Computed values

formula	space group	case	functional	remark	result
the gas-phase dissociative ionization e⁻ + BMe3(OMe2) → BMe3⁺ + Me2O + 2 e⁻	-	-	CCSD(T)//ωB97X-D3(BJ)	not checked against measurements	thermochemical threshold energy at 0 K 10.19 eV
Nb-doped 2H-MoTe2 (P63/mmc) with 4.17% of Mo sites substituted (5.4×10²⁰ cm⁻³)	-	bulk layered crystal, periodic array of neutral dopants, at the undoped r2SCAN+rVV10 lattice, no spin-orbit coupling	LAK on r²SCAN+rVV10 geometries	not checked against measurements	Fermi level below the valence band edge (undoped host with as many holes in rigid bands) 0.121 eV; density of states at the Fermi level (undoped host with as many holes in rigid bands) 8.2e+21 per eV per cm³
cubic SrTiO3 (Pm-3m) with F at 2.08% of the O positions and a dopant density of 1.0 × 10²¹ /cm³	-	periodic array of neutral dopants, at the undoped r2SCAN lattice, no spin-orbit coupling	DFT (r2SCAN)	not checked against measurements; forms that distort the whole host were lower	Fermi level above the conduction band edge (undoped host with as many electrons in rigid bands) 0.151 eV; density of states at the Fermi level (undoped host with as many electrons in rigid bands) 1.3e+22 per eV per cm³
BN	F-43m	Ni on B's site, charge -1, spin 1, about Cs symmetry, nucleus: B with 4 N at 1.50 to 1.58 Å, 2.64 Å from the atom with the most spin, mean of 2 alike	hybrid DFT (HSE06)	-	quadrupole coupling eQVzz/h of ¹¹B -0.66 MHz; field-gradient asymmetry η 0.22; net spin on the atom (in its Voronoi cell) -0.002 electrons; net s spin on the atom (in its PAW sphere) -0.001 electrons; net p spin on the atom (in its PAW sphere) -0.002 electrons
one bromine atom introduced into the amorphous W2N structure	-	mean over cells, without zero-point energy	RPBE on rescaled r²SCAN geometries	not checked against measurements; the glass itself settled at a site, which makes this unsure; a most stable site has a host atom moved to another place, and a lower one may have been missed; a site's energy may be too low, if the glass itself settled; a learned potential made the glass	solution energy at the most stable site (per atom, from Br2 gas) 1.41 eV
amorphous 2:1:1 indium-gallium-zinc oxide	-	O atom (neighbours Zn at 1.95 Å (which has 4 O), In at 2.16 Å (6 O), In at 2.18 Å (6 O), In at 2.24 Å (5 O)), defect-free, quenched sample 6, 1 eV broadening, energy scale calibrated to ZnO's measured peak	r²SCAN with half a core hole	such values missed their lab check; a learned potential made the glass	onset of the O K-edge absorption (where the cross-section reaches 0.25 Mb) 531.64 eV; centroid of the O K-edge absorption (over 528 to 548 eV) 538.61 eV; peak energy of the O K-edge absorption (1st of 4 peaks) 533.3 eV; peak energy of the O K-edge absorption (2nd of 4 peaks) 537.7 eV; peak energy of the O K-edge absorption (3rd of 4 peaks) 540.3 eV; peak energy of the O K-edge absorption (4th of 4 peaks) 546.4 eV
bare GaN(10-10)	-	ordered monolayer of the alcohol C4H10O (R-OH → RO* + H*, R = butyl, H* on a surface anion), 3.04 molecules per nm², 1 per cell	optB88-vdW on rev-vdW-DF2 geometries	this kind of calculation missed its lab check; such changes were mostly too negative	change in work function on coating (the step in the vacuum level, with no band bending) -0.34 eV
baddeleyite (zirconia)	-	substitutional Ti on the Zr site complexed with a vacant O site, charge +2, on the O site with 3 Zr at 2.05 to 2.16 Å	DFT (r2SCAN)	-	Bader charge of Zr (one atom 4.4 Å from the defect's centre) 2.66 e; Bader charge of O (one atom 5.3 Å from the defect's centre) -1.34 e; Bader charge of Zr (one atom 5.4 Å from the defect's centre) 2.67 e
exit-channel complex of the gas-phase ReCl5 + SiH(CH3)3 → ReHCl4 + SiCl(CH3)3 ligand exchange	-	triplet	r²SCAN-D4//ωB97X-D3(BJ) (ωB97X-V for some structures)	not checked against measurements; strong spin-orbit coupling is left out	enthalpy at 298 K relative to the separated reactants -76.0 kJ/mol
hydroxylated monoclinic HfO2(-111) surface (2.3 terminal OH/nm², 2.3 bridging OH/nm²)	-	C atom (in C7H12HfNO; bonded to H, 2 C and Hf; one of 5 alike) of the adsorbed product of the step O-Hf(C5H5)(NMe2)2* + H2O → O-Hf(C5H5)(NMe2)(OH)* + HNMe2 (earlier: HfCp(NMe2)3 binds at O-H and loses NMe2 as HNMe2), coverage 0.76 per nm²	r²SCAN ΔSCF on r²SCAN+rVV10 geometries	not checked against measurements; the product may have lower forms	core-level C 1s binding-energy shift (relative to C bonded to H, 2 C and Hf in gaseous HfCp(NMe2)3) -0.04 eV
a free-standing (110) film of 4 cation layers cut from rutile (P42/mnm) SnO2	-	2×1 cell, with 1 × (O replaced by 2 F) on each face per 43 Å² cell	one-shot HSE06 on r²SCAN+rVV10 orbitals and geometries	this method missed its lab check; the k-mesh can miss a band edge	ionisation energy (from the bulk band edge, mean of both faces) 9.99 eV
MgSiO3 in the amorphous state	-	reaction Mg-O + NH3 → Mg-NH2 + H-O of one molecule with one Mg-O bond, at one 1.91 Å bond picked for a low transition state, with the attacked Mg bonded to 5 O, and the leaving O to 1 Si and 2 Mg at angles of 88° and 170° to the bond, in the product	r²SCAN+rVV10	a learned potential made the glass; other bonds change too; the attacked bond doesn't fully break	Bader charge of the attacked Mg 1.71 e; Bader charge of the leaving O -1.54 e; Bader charge of the molecule's N -1.51 e; Bader charge of the transferred H 0.67 e
fluorine-assisted abstraction N2H4* + F* → NH2NH* + HF* on Mo(321) precovered with 10.8 F per nm²	-	1.11 nm² cell	harmonic transition-state theory on r²SCAN+rVV10//rev-vdW-DF2	the same calculation in rev-vdW-DF2 missed its lab check on clean surfaces' barriers; the layer rearranges into a higher form than its reference, and a lower one may exist	log10 of the forward rate constant in s⁻¹ (200 °C, per site at unit coverages) 3.1; log10 of the forward rate constant in s⁻¹ (300 °C, per site at unit coverages) 4.7; log10 of the forward rate constant in s⁻¹ (400 °C, per site at unit coverages) 5.9
α-germanium	-	substitutional P atom complexed with a single vacancy, net spin 0 μB at charge -1 and 1 μB at charge -2	HSE06 + one-dimensional multiphonon theory	the spin is unsure; depends on the cell's size; other routes probably dominate; such values missed their lab check badly, and real capture can be far faster	direct multiphonon capture cross-section at 300 K (electron capture at charge -1) 2.8e-18 cm²; direct multiphonon capture cross-section at 150 K (electron capture at charge -1) 1.9e-20 cm²; direct multiphonon capture cross-section at 450 K (electron capture at charge -1) 2e-17 cm²; direct multiphonon capture coefficient at 300 K (electron capture at charge -1) 7e-11 cm³/s; activation energy of the capture cross-section near 300 K (electron capture at charge -1) 0.15 eV
Ge_3≡Ge• + Cl near the GeO2/Ge(001) interface	-	1.5 Å into the Ge from interface 2	HISS	one site in one model; the site was built around H, so may be tight; a lower structure may be missing; not checked against measurements	passivation reaction energy (negative if exothermic) exchanging atoms with Cl2 molecules (Fermi level at mid-gap of Ge) -1.30 eV; passivation reaction energy (negative if exothermic) from HCl, releasing 1/2 H2 (Fermi level at mid-gap of Ge) -0.28 eV
MoO2Cl2-then-NH3 thermal ALD of Mo2N on Mo/N-terminated β-Mo2N (001)	-	doses: 10 Pa for 2 s then 100 Pa for 10 s, with 5 s purges	a mean-field microkinetic model on rev-vdW-DF2 (worse than guessing on published processes)	this model missed its lab check; the model lacks some of a nitride's states, so a lack of growth may be false; saturation is unsure, as dense layers rebuild the surface; no growth of Mo2N; that may be false, as this functional puts deposition too far uphill	net Mo growth per cycle (100 °C) 0.00 atoms/nm²; net N growth per cycle (100 °C) 0.00 atoms/nm²; net Mo growth per cycle (200 °C) 0.00 atoms/nm²; net N growth per cycle (200 °C) 0.00 atoms/nm²; net Mo growth per cycle (300 °C) 0.073 atoms/nm²; net N growth per cycle (300 °C) 0.073 atoms/nm²